Within DFT (r2SCAN), Ti2WIn (Fm-3m) is found to have a calculated band gap of 0.00 eV.